First-principles data

the reaction Zn(C2H5)(acac)* → Zn(acac)* + C2H5* on Mo(110) (acac: acetylacetonate) was studied in rev-vdW-DF2 (remark: this method missed its lab check; a reactant or product has no intact minimum), where its activation energy from the adsorbed reactant equals 0.40 eV and its apparent activation energy relative to the gas-phase reactant equals -3.12 eV.

acetylacetonate release SiI<sub>2</sub>OC(CH<sub>3</sub>)(CHC(CH<sub>3</sub>)(O))* → acac* + SiI<sub>2</sub>* on mixed Ni/Si-terminated NiSi(111) (acac: acetylacetonate) was studied in r2SCAN+rVV10//rev-vdW-DF2 (remark: the same calculation in rev-vdW-DF2 missed its lab check), where its activation energy from the adsorbed reactant equals 0.95 eV.

the dissociation of adsorbed CH<sub>3</sub>CCH into adsorbed CH<sub>3</sub>CC and H on Ru(10-15) was studied in rev-vdW-DF2 (remark: this method missed its lab check), where its activation energy from the adsorbed reactant equals 0.13 eV and its apparent activation energy relative to the gas-phase reactant equals -3.11 eV.

Within r2SCAN+rVV10//rev-vdW-DF2, the reaction Ir(CH2CHCH)* → Ir* + CH2CHCH* on Ir(111) (remark: the same calculation in rev-vdW-DF2 missed its lab check; the saddle has no imaginary mode on a rigid slab) is found to have an activation energy from the adsorbed reactant of 0.88 eV.

Within RPBE//rev-vdW-DF2, the reaction CH3CH2C(O)CHCHCHCH* → CH3CHC(O)CHCHCHCH* + H* on Rh(111) is found to have an activation energy from the adsorbed reactant of 0.60 eV.

the reaction SiCl2I* → SiClI* + Cl* on Mo/Si-terminated tetragonal MoSi2(110) was studied in RPBE//rev-vdW-DF2, where its activation energy from the adsorbed reactant equals 0.09 eV.

splitting of chemisorbed MoF<sub>2</sub> into adsorbed MoF and a fluorine adatom on Si-terminated Mo<sub>3</sub>Si(110) was studied in optB88-vdW//rev-vdW-DF2 (remark: the same calculation in rev-vdW-DF2 missed its lab check), where its activation energy from the adsorbed reactant equals 0.08 eV.

the reaction OSiO* → SiO* + O* on Si-terminated C54-TiSi2(111) was studied in RPBE//rev-vdW-DF2 (remark: the surface itself rearranges), where its activation energy from the adsorbed reactant equals 0.63 eV.

Within RPBE//rev-vdW-DF2, the dissociation of adsorbed CoH into adsorbed Co and H on Si-terminated CoSi<sub>2</sub>(111) is found to have an activation energy from the adsorbed reactant of 0.17 eV.

the surface reaction AlH<sub>2</sub>Cl* → AlH<sub>2</sub>* + Cl* on the Al-terminated γ-TiAl(110) surface was studied in RPBE//rev-vdW-DF2 (remark: a bond is so stretched that an adsorbate may be little more than its pieces), where its activation energy from the adsorbed reactant equals 0.52 eV.

Within optB88-vdW//rev-vdW-DF2, the bond-breaking step that turns adsorbed CH<sub>3</sub>CH<sub>2</sub>CH<sub>2</sub>CH into adsorbed CH<sub>3</sub>CH<sub>2</sub>CH<sub>2</sub>C plus hydrogen adatom on N/Ti-terminated TiN(100) (remark: the same calculation in rev-vdW-DF2 missed its lab check) is found to have an activation energy from the adsorbed reactant of 1.19 eV.

the reaction PH* → H* + P* on Si-terminated PtSi(011) (axes b < a < c) was studied in rev-vdW-DF2 (remark: this method missed its lab check), where its activation energy from the adsorbed reactant equals 0.58 eV.